Calculated properties

- Y2HfZrP4 (P2/m): DFT-r2SCAN unscreened free-electron (Drude) plasma energy 5.00 eV, minimum Drude plasma frequency over polarization directions 4.85 eV, lowest plasmon frequency 17.84 eV, solar-weighted absorptance of an optically thick sample 53 %, T_vis of a 10 nm film 46 %, hyperbolic bandwidth 0.00 eV
- Si1 Ti3 (I4/mmm): DFT-r2SCAN (remark: metallic, and in good metals electrons carry most of the heat) Wiedemann–Franz estimate of κe at T = 300 K 17 W/m·K, Pugh ratio (K/G) 1.84, speed of sound (longitudinal) 7.22 km s⁻¹, shear sound velocity 4.05 km s⁻¹, vm 4.51 km s⁻¹, Debye temperature 537 K, theoretical minimum κL 1.4 W/m·K
- B1 Ce1 Mo1 O6 (P2_1/c): DFT-HSE06 max. abs. magnetic moment per Ce atom (within atomic spheres) 0.95 Bohr magnetons
- TaMnCoIr (Pmmm): DFT-r2SCAN lightness (L*) 76, redness (a*) 1, b* -4, colour coordinate C* (CIELAB) 4
- Bi2 Ge1 La4 (I-42d): r²SCAN+rVV10 site-projected magnetic moment of La 0.16 Bohr magnetons, site-projected magnetic moment of Ge -0.04 Bohr magnetons
- Ir1 Pd1 Sc1 Y1 (F-43m): DFT-r2SCAN volume 18.9 A^3/atom
- Au6 Si2 Y1 (P4/mmm): DFT-r2SCAN hyperbolic bandwidth 0.00 eV, average interband ε₂ between 800 and 2500 nm 38
- La12 Ni6 O25 (C222): r²SCAN+U B0 147 GPa